cleavage of the Si–O bond in the borosilicate glass model cluster SiF3-OB(OH)2 by aqueous H3PO4, 3 additional explicit water molecules, 1 M etchant, associative mechanism; ωB97M-V/SMD//B3LYP-D4 (remark: this method missed its lab check); Gibbs energy of the first intermediate relative to the separated reactants (adduct, 25 °C): -0.1 kJ/mol